methyl-functionalized amorphous SiO$_{2}$ representing SiOCH (Si-CH$_{3}$ density 2.8 nm⁻², OH density 1.4 nm⁻²) after the surface reaction O-H* + MoO$_{2}$Br$_{2}$ → O-MoO$_{2}$Br* + HBr, reaction MoO2Br* + H2 → MoHO2* + HBr, 1.45 nm² supercell, gas pressure 10 Pa by transition-state theory on r2SCAN+rVV10 (remark: not checked against measurements; one patch of a glass that a learned potential made; the slab may have a lower form) -> log10 of the rate constant of desorption of the gaseous product in s⁻¹ (250 °C) 12.2, log10 of the reaction probability per collision (250 °C) -16.6